Formula & Space group & System & Theory & Remark & Average S–Ga bond length over 3 bonds to the defect S [angstrom] \\
\hline
wurtzite GaN & #186 & S(N)–Va(Ga) pair, charge +1, C3v symmetry & RPBE at r²SCAN's lattice & the ground state's spin is unsure & 2.316 \\